Computed values

Pd<sub>2</sub>Ir in No. 139 was studied in PBEsol+DMFT, where its long-time d-shell moment in the paramagnet (maximum over sites) equals 0.062 Bohr magnetons, its max. instantaneous d moment equals 0.768 Bohr magnetons and its quasiparticle mass enhancement equals 1.060.
Within PBEsol+DMFT, beta′-Cu<sub>4</sub>Ti (+1.5% isotropic strain within the (001) plane) is found to have a long-time d-shell moment in the paramagnet (maximum over sites) of 0.228 Bohr magnetons, a max. instantaneous d moment of 1.685 Bohr magnetons and a quasiparticle mass enhancement of 1.193.
Within PBEsol+DMFT, Ag<sub>3</sub>CrTe<sub>4</sub> in No. 44 is found to have a long-time d-shell moment in the paramagnet (maximum over sites) of 3.495 Bohr magnetons and a max. instantaneous d moment of 3.765 Bohr magnetons.
PdCoTi<sub>4</sub> in No. 123 was studied in PBEsol+DMFT, where its long-time d-shell moment in the paramagnet (maximum over sites) equals 0.334 Bohr magnetons, its max. instantaneous d moment equals 1.667 Bohr magnetons and its quasiparticle mass enhancement equals 1.325.